Calculated properties

## ordered Cd0.25Hg0.75S0.5Se0.5 (No. 38)
r²SCAN results
density ρ: 7.014 g/cm³
mean nearest-neighbor separation: 2.595 Å
lattice parameter along the a axis: 4.283 Å
length of lattice vector b: 8.552 Å
cell length c: 12.11 Å
average bond length from Se to its 4 closest atoms: 2.663 Å

## PuCu2Si2 (I4/mmm)
HSE results
remark: not the ground state
calculated band gap: 0.00 eV

## (0001)-oriented Pd3AuSb8 surface (No. 148), 11.3 Å film
optB88-vdW results
electron work function: 4.54 eV

## Pd3Zn2O8 (C2/m)
r²SCAN results
mean atomic volume: 11.2 Å³/atom

## ordered Ga0.75Al0.25Sb (No. 115), neutral fluorine interstitial defect (F_i), 32-atom cell
r²SCAN results
total spin magnetic moment of the cell: 1 μB
largest on-site spin moment: 0.321 μB

## Ca4Bi2O (No. 139), silicon atom occupying a bismuth lattice site (Si_Bi), 1 in 10
HSE results
calculated largest gap near EF: 1.323 eV
calculated occupied-unoccupied gap: 0.000 eV

## CsK2Au3Sb2 (R-3m), Rb substituting for Cs, 1 in 4
PET-MAD-S 1.6 (machine-learned potential) results
substitutional energy: 0.12 eV

## Ga6AsP4Sb (No. 1)
HSE results
energy relative to the composition-weighted average of Ga6P5Sb and Ga6As5Sb in their Cm forms: -0.216 meV/atom

## Ba2AgB2O6 (No. 12), germanium atom occupying a boron lattice site (Ge_B), 1 in 6
HISS results
remark: doubtful: the average over energy may be far from the value at the Fermi level itself, and can even change the other way
near-Fermi-level density of states (DOS, window half-width ≈ 0.4 eV): 0.097 states/eV per atom

## SrMg2Ir2 (No. 139)
PET-OMAD-S (machine-learned potential) results
formation enthalpy: -0.15 eV per atom

## Ti6Ir7Al16 (Fm-3m), In substituting for Ir (site 2 of 2), 1 in 7
r2SCAN+rVV10 results
near-Fermi-level density of states (DOS, window half-width ≈ 0.4 eV): 0.316 states/eV per atom

## delta-Pd2Al3 (P-3m1), Ca substituting for Pd, 1 in 18
MACE-MPA-0 (machine-learned potential) results
substitutional energy: 3.32 eV

## (100)-oriented Rb2HgGeSe4 surface (No. 82), 7.7 Å film
LDA results
electron affinity χ: 3.92 eV

## Au4CuGa (No. 65)
r²SCAN results
near-Fermi-level density of states (DOS, window half-width ≈ 0.2 eV): 0.286 states/eV per atom

## LaCoAs2 (P4/nmm), neutral As-on-Co antisite, 32-atom cell, from the pure elements
r2SCAN+rVV10 results
remark: doubtful: it includes the strain energy of another functional's geometry
defect formation enthalpy ΔHf: 1.56 eV

## CsHSe (No. 160), antimony atom occupying a selenium lattice site (Sb_Se), 1 in 16
LDA results
remark: doubtful: it includes the strain energy of another functional's geometry
substitutional energy: 2.54 eV